Simulation summary

| Crystal | Symmetry | Case | Functional | Electronic density of states near the Fermi level (within about 0.2 eV) [states/eV per atom] | Mean carrier speed at the Fermi energy [10⁵ m/s] |
|---|---|---|---|---|---|
| Nb2TaRe | P2/m | on the lattice of Nb2VRe | GGA-PBEsol | 0.590 | 6.485 |
| beta-tin Si | I4_1/amd | - | LDA | 0.352 | 12.57 |